DFT results

alpha-Al₂O₃ (#167), Al-site La, charge 0, atom: Al with 6 O at 1.89 to 1.94 Å, 3.1 Å from the defect / r2SCAN / net Bader charge on Al in the ground state: 2.51 e / shift in the QTAIM atomic charge of Al from its value in the defect-free crystal: 0.00 e
AlN(0001) with 0.75 F per top-layer Al atom, surface Al atom (bonded to 3 N, and to Cl of the adsorbate; 1.7 Å below the adsorbate-free surface's top heavy atom; one of 2 alike) beside intact adsorbed HfCl4, coverage 1.00 × 10¹⁴ cm⁻² / r2SCAN on r2SCAN+rVV10 geometries (remark: the slab has an unscreened polarization field; a bond of the surface opens) / Al Bader charge (ground state): 2.39 e / atoms-in-molecules (AIM) charge on Al with the core vacancy present and its charge counted: 2.61 e